crystal  system  theory  remark  ¹⁷O C_Q [MHz]  quadrupole asymmetry parameter η
underdense amorphous InGaZnO4 of density 4.75 g/cm³  O atom (bonded to 4 Zn; 3.66 Å from the defect) at interstitial H (charge -1; as a hydroxyl; nearest metals Zn at 2.3 Å, Ga at 2.3 Å, In at 2.6 Å, In at 2.8 Å and In at 2.8 Å)  DFT (r2SCAN)  such values missed their lab check; a learned potential made the glass; it may ionize in a larger cell; metals trap two of the electrons, and in HSE06 such forms are almost never as stable as charge +1; includes a lasting rearrangement of the glass  -2.51  0.64